## CsZnCmS3 (Cmcm)
r²SCAN+rVV10 results
volume: 27.6 Å³ per atom

## Rb3LaAc2S6 (C2/m)
r²SCAN+rVV10 shifted to the HSE06 gap results
refractive index at long wavelengths: 2.08
electronic permittivity: 4.32
refractive index at 589 nm: 2.17
birefringence at long wavelengths: 0.092
birefringence at 589 nm: 0.113
Abbe number: 17